Simulation summary

CCSD(T)//PBE0-D3(BJ) run on the gas-phase reaction SiMe(OMe)3 → SiHMe(OMe)2 + HCHO (remark: not checked against measurements) finished: enthalpy of activation at 298 K (one step) = 310.5 kJ/mol
optB88-vdW//PBE0-D3(BJ) run on gas-phase reaction Rh(acac)3 → Rh(acac)2(CH3) + CH3C(O)CHCO, acac: acetylacetonate (remark: the same calculation in ωB97M-V missed its lab check on main-group barriers; a bond opens before this saddle, over an unknown barrier) finished: activation enthalpy at 298 K (one step) = 211.6 kJ/mol
r2SCAN+rVV10//PBE0-D3(BJ) run on gas-phase reaction Al(CH3CH(CH3)O)I2 → AlHI2 + CH3C(CH3)O (remark: the same calculation in ωB97M-V missed its lab check on main-group barriers; the saddle lies below the separated products) finished: activation enthalpy at 298 K (one step) = 103.7 kJ/mol
ωB97M(2)//PBE0-D3(BJ) run on the gas-phase reaction GeCl3(NHMe) → GeHCl3 + HN=CH2 (remark: not checked against measurements) finished: enthalpy of activation at 298 K (one step) = 325.0 kJ/mol